With PBEsol on HSE06 geometries, we obtain for the Zn_Zr defect in m-ZrO2 (charge -1, spin 1/2, about C1 symmetry, nucleus: O with 3 Zr at 2.15 to 2.24 Å and 1 Zn at 2.34 Å, 2.61 Å from the atom with the most spin) (remark: this charge is never the stable one) an a_iso(¹⁷O) of -5.11 MHz, an anisotropic ¹⁷O hyperfine coupling constant b (A∥ = a + 2b) of -8.45 MHz, a ¹⁷O quadrupolar coupling constant CQ of -1.23 MHz and a N↑ − N↓ in the atom's Voronoi cell of 0.053 electrons.
Calculations on the N_O–La_Zr complex in ordered Hf0.5Zr0.5O2 (Pc, monoclinic) (polar orthorhombic phase, Hf and Zr in alternate (001) planes, charge +1, spin 1/2, on the O site with 2 Hf and 2 Zr at a mean 2.19 Å, about C1 symmetry, nucleus: O with 2 Zr at 2.12 to 2.27 Å and 2 Hf at 2.13 to 2.36 Å, 2.67 Å from the atom with the most spin) with DD-PBE0 on HSE06 geometries yield an a_iso(¹⁷O) of -2.66 MHz, an anisotropic ¹⁷O hyperfine coupling constant b (A∥ = a + 2b) of -2.61 MHz, a ¹⁷O quadrupolar coupling constant CQ of -1.18 MHz and a N↑ − N↓ in the atom's Voronoi cell of 0.014 electrons.
With HSE, we obtain for the Si_Al–Cl_O complex in α-Al2O3 (R-3c, rhombohedral) (charge -1, spin 1/2, about C1 symmetry, nucleus: O with 3 Al at 1.83 to 1.94 Å and 1 Si at 1.84 Å, 1.84 Å from the atom with the most spin) an a_iso(¹⁷O) of -54.3 MHz, an anisotropic ¹⁷O hyperfine coupling constant b (A∥ = a + 2b) of -9.43 MHz, a ¹⁷O quadrupolar coupling constant CQ of -1.82 MHz, an electric field gradient asymmetry parameter of 0.61, a N↑ − N↓ in the atom's Voronoi cell of 0.065 electrons and a s-orbital spin population in the atom's PAW sphere of 0.006 electrons.
With r2SCAN on HSE06 geometries, we obtain for the Nb_Mg defect in MgO (Fm-3m, cubic) (charge +1, spin 1, about D4h symmetry, nucleus: O with 1 Nb at 2.11 Å and 5 Mg at 2.12 to 2.15 Å, 2.11 Å from the atom with the most spin, mean of 4 alike) (remark: in a test radical the isotropic part was over 25% off the all-electron value) an a_iso(¹⁷O) of -2.71 MHz and an anisotropic ¹⁷O hyperfine coupling constant b (A∥ = a + 2b) of -3.75 MHz.
Calculations on Co on Ti's site in anatase TiO2 (I41/amd) (charge -2, spin 3/2, about C2 symmetry, nucleus: O with 2 Ti at 1.83 to 1.91 Å and 1 Co at 2.03 Å, 2.03 Å from the atom with the most spin, mean of 2 alike) with PBEsol on HSE06 geometries (remark: another electronic state than HSE06's) yield an a_iso(¹⁷O) of -16.4 MHz, an anisotropic ¹⁷O hyperfine coupling constant b (A∥ = a + 2b) of -2.30 MHz, a ¹⁷O quadrupolar coupling constant CQ of -1.35 MHz and a N↑ − N↓ in the atom's Voronoi cell of 0.053 electrons.
With r2SCAN on HSE06 geometries, we obtain for the Ti_Hf–Sn_Hf complex in monoclinic HfO2 (charge -1, spin 1/2, about C1 symmetry, nucleus: O with 1 Ti at 2.02 Å and 2 Hf at 2.03 to 2.09 Å, 2.02 Å from the atom with the most spin) (remark: in a test radical the isotropic part was over 25% off the all-electron value) an a_iso(¹⁷O) of 2.99 MHz and an anisotropic ¹⁷O hyperfine coupling constant b (A∥ = a + 2b) of -1.88 MHz.
With HSE, we obtain for the H_i–Si_Y complex in cubic Y2O3 (charge +1, spin 1/2, on the Y site with 6 O at a mean 2.28 Å, about C1 symmetry, nucleus: O with 1 Si at 1.67 Å and 3 Y at 2.34 to 2.63 Å, 1.67 Å from the atom with the most spin) (remark: this charge is never the stable one) an a_iso(¹⁷O) of -65.2 MHz, an anisotropic ¹⁷O hyperfine coupling constant b (A∥ = a + 2b) of -12.3 MHz, a ¹⁷O quadrupolar coupling constant CQ of -3.18 MHz, an electric field gradient asymmetry parameter of 0.53, a N↑ − N↓ in the atom's Voronoi cell of 0.076 electrons and a s-orbital spin population in the atom's PAW sphere of 0.008 electrons.
Calculations on the Y_Ge defect in α-quartz GeO2 (P3121, trigonal) (charge +1, spin 1, about C1 symmetry, nucleus: O with 1 Ge at 1.71 Å and 1 Y at 2.07 Å, 2.78 Å from the atom with the most spin) with PBEsol on HSE06 geometries (remark: a lower, rearranged state exists; the ground state is unsure) yield an a_iso(¹⁷O) of -11.9 MHz, an anisotropic ¹⁷O hyperfine coupling constant b (A∥ = a + 2b) of -11.1 MHz, a ¹⁷O quadrupolar coupling constant CQ of -5.10 MHz and a N↑ − N↓ in the atom's Voronoi cell of 0.147 electrons.
With r2SCAN on HSE06 geometries, we obtain for the Hf_Si–F_O complex in alpha-quartz SiO2 (P3221, trigonal) (charge 0, spin 1/2, about C1 symmetry, nucleus: O with 2 Si at 1.62 Å, 1.62 Å from the atom with the most spin, the lower in isotropic coupling's size of 2 such) (remark: this charge is never the stable one; in a test radical the isotropic part was over 25% off the all-electron value) an a_iso(¹⁷O) of -45.6 MHz and an anisotropic ¹⁷O hyperfine coupling constant b (A∥ = a + 2b) of -4.15 MHz.
Calculations on Os on Zn's site in wurtzite ZnO (P63mc) (charge +1, spin 3/2, about Cs symmetry, nucleus: O with 4 Zn at 1.97 to 1.98 Å, 3.44 Å from the atom with the most spin) with DD-PBE0 on HSE06 geometries (remark: the ground state is unsure) yield an a_iso(¹⁷O) of -9.67 MHz, an anisotropic ¹⁷O hyperfine coupling constant b (A∥ = a + 2b) of -1.41 MHz, a ¹⁷O quadrupolar coupling constant CQ of 0.37 MHz and a N↑ − N↓ in the atom's Voronoi cell of 0.031 electrons.
With PBEsol on HSE06 geometries, we obtain for the Mg_Ga–Al_Ga complex in monoclinic Ga2O3 (charge 0, spin 1/2, on the Ga site with 6 O at a mean 2.00 Å and the Ga site with 6 O at a mean 2.00 Å, about C1 symmetry, nucleus: O with 2 Ga at 1.86 Å and 1 Al at 1.88 Å, 2.65 Å from the atom with the most spin) an a_iso(¹⁷O) of -6.93 MHz, an anisotropic ¹⁷O hyperfine coupling constant b (A∥ = a + 2b) of -13.1 MHz, a ¹⁷O quadrupolar coupling constant CQ of 4.98 MHz and a N↑ − N↓ in the atom's Voronoi cell of 0.082 electrons.
Calculations on the Ag_Sn defect in rutile SnO2 (charge 0, spin 1/2, about C2h symmetry, nucleus: O with 1 Ag at 2.03 Å and 2 Sn at 2.07 to 2.09 Å, 2.03 Å from the atom with the most spin, mean of 2 alike) with PBEsol on HSE06 geometries yield an a_iso(¹⁷O) of -13.2 MHz, an anisotropic ¹⁷O hyperfine coupling constant b (A∥ = a + 2b) of -5.75 MHz, a ¹⁷O quadrupolar coupling constant CQ of 9.08 MHz and a N↑ − N↓ in the atom's Voronoi cell of 0.033 electrons.
With r2SCAN on HSE06 geometries, we obtain for Zn on Hf's site in HfSiO4 (I41/amd) (charge -1, spin 1/2, about Cs symmetry, nucleus: O with 1 Si at 1.67 Å and 1 Hf at 2.16 Å, with the most spin) (remark: this charge is never the stable one; in a test radical the isotropic part was over 25% off the all-electron value) an a_iso(¹⁷O) of -80.1 MHz and an anisotropic ¹⁷O hyperfine coupling constant b (A∥ = a + 2b) of -97.3 MHz.
With PBEsol on HSE06 geometries, we obtain for the Sn_In–C_O complex in bixbyite In2O3 (Ia-3, cubic) (charge 0, spin 1/2, on the In site with 6 O at a mean 2.18 Å, about C1 symmetry, nucleus: O with 4 In at 2.16 to 2.21 Å, 2.91 Å from the atom with the most spin) an a_iso(¹⁷O) of -18.2 MHz, an anisotropic ¹⁷O hyperfine coupling constant b (A∥ = a + 2b) of -8.75 MHz, a ¹⁷O quadrupolar coupling constant CQ of 0.74 MHz and a N↑ − N↓ in the atom's Voronoi cell of 0.056 electrons.